Computed values

Crystal; Symmetry; Case; Theory; Remark; Result
reaction H2* → 2 H* on Al-terminated γ-TiAl(110) precovered with 11.0 Cl per nm²; -; slab cell with a surface area of 1.37 nm²; harmonic transition-state theory on optB88-vdW//rev-vdW-DF2; "the same calculation in rev-vdW-DF2 missed its lab check on clean surfaces' barriers; the surface itself rearranges; the layer rearranges into a lower form than its reference; the layer has a lower arrangement that the search missed; the barrier may be too high, as the path starts above the reactants' lowest state; counts from the reactant's rearranged layer; the top may be too high, as its layer is in a higher form than the reactant's; may include a further rebuilding of the surface; the layer is metastable; the saddle is mainly another motion than the bond's breaking"; "log10 of the forward rate constant in s⁻¹ (200 °C) -8.5; log10 of the forward rate constant in s⁻¹ (300 °C) -5.2; log10 of the forward rate constant in s⁻¹ (400 °C) -2.9"
uncovered (111) face of rhodium; -; gain peak (mostly the C-O stretch of CO bonded to Ni) in the infrared difference spectrum (after less before, reacting groups only, field normal to the surface, 20 cm-1 line width) of the step Ni(CO)4 → Ni(CO)3* + CO*, 1.0 nm² per periodic cell; r²SCAN+rVV10; "not checked against measurements; the product may have lower forms"; infrared intensity gained (per cell, as that of one line of the same height) 480 km/mol
second saddle point on the aqueous OH⁻ cleavage path of the Si-Si bond of Si(OH)3-SiH2SiH3 (cluster model of silicon); -; "3 further explicit waters, etchant at 1 mol/L, associative path; at this point: Si-Si breaks"; B3LYP-D4/C-PCM; -; "Si-Si distance (bond to the leaving group) 2.884 Å; magnitude of the imaginary frequency 124 cm-1"
a-Al2O3 on a-InGaZnO4; -; "added Cl atom (bonded to 1 Zn at 2.36 Å and 1 Al at 2.49 Å with an angle of 141°; 0.5 Å into the amorphous InGaZnO4 from the interface) at an O vacancy with added 2 Cl (charge +2; 1.2 Å into the amorphous InGaZnO4 from the interface) in a stack"; HSE06; "one small model of the interface; includes a wider rearrangement of the stack"; intrinsic-atomic-orbital (IAO) charge of Cl (ground state) -0.35 e
Ga-site vacancy close to the interface of Si3N4 on the polar Al0.25Ga0.75N faces; -; IF 1, metal-face (0001) Al0.25Ga0.75N against Si3N4, depth 5.8 Å in Al0.25Ga0.75N, NN: 4 N; HISS; "one site in one model; the defect moves or rebonds away from this site; the same calculation in HSE06 missed its lab check"; "effective correlation energy U (charge +3) 1.01 eV; effective correlation energy U (charge +2) 0.15 eV; effective correlation energy U (charge +1) -0.85 eV; effective correlation energy U (charge 0) 1.21 eV"
(111)-oriented gold with a clean surface; -; etch step SF6(g) → F (on 2 Au) + SF5 (on 2 Au), where the SF5 is held only through its F, with no bond from its S to the surface (SF6 breaking its S-F bond), 1.16 nm² slab cell; r²SCAN+rVV10; "the saddle covers only a later part of the step; the saddle may be that of another motion"; "zero-point correction to the activation barrier (from the adsorbed state) -0.17 eV; zero-point correction to the transition-state energy (relative to the separated reactants) -0.17 eV"
reaction Si3H8* → SiH3SiH2SiH2* + H* on Ni/Si-terminated NiSi(111) precovered with 1.9 (Cp) per nm²; -; slab cell with a surface area of 1.54 nm²; rev-vdW-DF2; getting through the layer probably has a higher barrier; "Si-H distance in the transition state (breaking bond) 2.01 Å; magnitude of the transition state's imaginary frequency (rigid slab) 444 cm-1; net Bader charge on the adsorbate in the transition state -0.25 e; zero-point correction to the forward barrier -0.08 eV"
HfO2; Pca21; Mg on Hf's site, net spin 0 μB at charge 0 and 1 μB at charge -1; r²SCAN; "one charge is never the lowest (negative U); from an extrapolated curve; such values missed their lab check"; relaxation energy (charge 0, from the geometry of charge -1) 1.88 eV
bixbyite In2O3; -; cadmium on the indium site (Cd_In), charge +1, spin 1, on the In site with 6 O at a mean 2.19 Å, about C2 symmetry, nucleus: O with 3 In at 2.19 to 2.29 Å and 1 Cd at 2.36 Å, with the most spin, mean of 2 alike; HSE06; a lower, rearranged state exists; "isotropic ¹⁷O hyperfine coupling a -19.5 MHz; axial ¹⁷O hyperfine coupling b (A∥ = a + 2b) -48.9 MHz; quadrupole coupling eQVzz/h of ¹⁷O -10.6 MHz; field-gradient asymmetry η 0.09; net spin on the atom (in its Voronoi cell) 0.635 electrons; net s spin on the atom (in its PAW sphere) 0.010 electrons"
orthorhombic Sb2Se3; -; phosphorus on the selenium site (P_Se), at the 4c position, 3 × Sb at ⟨d⟩ = 2.87 Å; r²SCAN+rVV10; -; "Bader charge of the P atom (defect charge +1) -0.32 e; Bader charge of the P atom (defect charge -1) -0.75 e"
bare Mo(110); -; "N atom (bonded to 2 C and Hf, and to Mo of the surface; one of 3 alike) of intact adsorbed Hf(NEtMe)4, coverage 0.65 per nm²"; PBEsol ΔSCF on r²SCAN+rVV10 geometries; its lab check passed, but had no case like this; core-level N 1s binding energy (from the Fermi level, calibrated to one measured line) 398.81 eV
hydroxylated hexagonal La2O3(0001) surface with 10.0 OH/nm²; -; band of the antisymmetric La-O stretch of O bonded to Hf and three La (one mode per cell) at the reacting site after the step O-H* + O-HfCl3* → (O)2HfCl2* + HCl (earlier: HfCl4 binds at O-H and loses Cl as HCl), 1.2 nm² per periodic cell; rev-vdW-DF2; "one of several forms of this termination; the product may have lower forms"; mean length of the stretching bonds 2.438 Å
2H-MoTe2; -; bromine on the tellurium site (Br_Te); DD-RSH-CAM; this method missed its lab check; "transition level above valence band (+1/0) 0.71 eV; transition level below conduction band (+1/0) 0.43 eV; transition level above valence band (0/-1) 1.01 eV; transition level below conduction band (0/-1) 0.13 eV"
an O vacancy with added H near the interface of amorphous HfO2 on amorphous InGaZnO4; -; 2.0 Å into the amorphous InGaZnO4 from interface 2; r²SCAN; "one site in one model; the passivant doesn't stay bonded at the defect; its depth differs with its charge; this method missed its lab check"; "O-H bond length (charge state +3) 0.973 Å; harmonic O-H stretch wavenumber (charge state +3) 3637 cm-1; anharmonic O-H stretch wavenumber (charge state +3) 3452 cm-1; harmonic O-D stretch wavenumber (charge state +3) 2647 cm-1; anharmonic O-D stretch wavenumber (charge state +3) 2549 cm-1"
amorphous InGaZnO4 (cooled at 3 K/ps); -; "O atom (bonded to 1 In and 3 Zn; to 1 In and 4 Zn without the defect; 2.75 Å from the defect) at an O vacancy holding one H (charge -1; as H on metal; the missing O was bonded to 2 In and 1 Zn; nearest metals In at 1.8 Å, In at 1.9 Å, Zn at 2.2 Å, Ga at 3.3 Å and Zn at 3.5 Å)"; HSE06 on r²SCAN geometries; "such values missed their lab check; a learned potential made the glass; it may ionize in a larger cell; metals trap two of the electrons, and in HSE06 such forms are almost never as stable as charge +1"; quadrupole coupling C_Q of ¹⁷O 2.21 MHz
cubic Mo3Si; Pm-3n, #223; Sn impurity, element-rich limits at μi = μi(pure element) or where a vacancy formation energy reaches zero, other compounds neglected; PBEsol on r²SCAN geometries; not checked against measurements; "equilibrium activation energy of diffusion as an interstitial, from its most stable site (Mo-rich) 10.34 eV; equilibrium activation energy of diffusion as an interstitial, from its most stable site (Si-rich) 8.86 eV"